{"formula": "clean Si(100)-p(2×2) (buckled dimers) + 13.5 F/nm²", "case": "one impact of a neutral 50 eV Ar atom, impact along the surface normal, aimed at 0.1 Å from the centre of the broadest gap between the top-lying atoms, b = 1.44 Å relative to F 0.5 Å below the top and b = 0.89 Å relative to Si 3.5 Å below the top, slab at 0 K, depths from the host's highest atom, sign negative above it", "xc": "r2SCAN molecular dynamics", "remark": "one trajectory, not a mean", "distance from the projectile to its nearest atom (at 515.3 fs) [Å]": 2.78}
{"formula": "O/W(110) with 14.2 O per nm² added to the bare surface", "case": "one impact of a neutral 15 eV Ar atom, normal incidence, aimed 0.1 Å from the highest atom (O), path passing 0.11 Å from O 1.2 Å above the top and 1.60 Å from W at the top, slab at 0 K, depth below the host's highest atom (negative above)", "xc": "r2SCAN molecular dynamics", "remark": "one trajectory, not a mean", "distance from the projectile to its nearest atom (at 1.3 fs) [Å]": 3.34, "distance from the projectile to its nearest atom (at 8.9 fs) [Å]": 2.70, "distance from the projectile to its nearest atom (at 16.6 fs) [Å]": 2.08, "distance from the projectile to its nearest atom (at 26.3 fs) [Å]": 1.69, "distance from the projectile to its nearest atom (at 28.1 fs) [Å]": 1.70, "distance from the projectile to its nearest atom (at 67.9 fs) [Å]": 2.22}